Q: What does spin-polarised G0W0 from HSE06 (with r2SCAN+U's spin-orbit coupling added) give for FeVO3 (R-3, rhombohedral) (start: HSE06)?
A: The band gap by G0W0 from HSE06 with spin-orbit coupling is 1.64 eV, the splitting of the conduction edge between the spins by G0W0 from HSE06 with spin-orbit coupling is 1.91 eV and the margin from the conduction edge up to the lowest empty d level by G0W0 from HSE06 with spin-orbit coupling is 0.00 eV.

Q: What does spin-polarised G0W0 from HSE06 (with r2SCAN+U's spin-orbit coupling added) give for Ni3Fe2GeO8 (R-3m, rhombohedral) (start: HSE06)?
A: The band gap by G0W0 from HSE06 with spin-orbit coupling is 3.72 eV and the splitting of the conduction edge between the spins by G0W0 from HSE06 with spin-orbit coupling is 0.49 eV.

Q: What does spin-polarised G0W0 from HSE06 (with r2SCAN+U's spin-orbit coupling added) give for Ni6CrO8 (Fm-3m) (start: HSE06)?
A: The band gap by G0W0 from HSE06 with spin-orbit coupling is 2.53 eV, the splitting of the conduction edge between the spins by G0W0 from HSE06 with spin-orbit coupling is 1.22 eV and the margin from the conduction edge up to the lowest empty d level by G0W0 from HSE06 with spin-orbit coupling is 0.00 eV.

Q: What does spin-polarised G0W0 from HSE06 (with r2SCAN+U's spin-orbit coupling added) give for Cu3Mn2SbO6 (C2/m) (start: HSE06)?
A: The band gap by G0W0 from HSE06 with spin-orbit coupling is 2.66 eV, the splitting of the conduction edge between the spins by G0W0 from HSE06 with spin-orbit coupling is 0.00 eV and the margin from the conduction edge up to the lowest empty d level by G0W0 from HSE06 with spin-orbit coupling is 2.86 eV.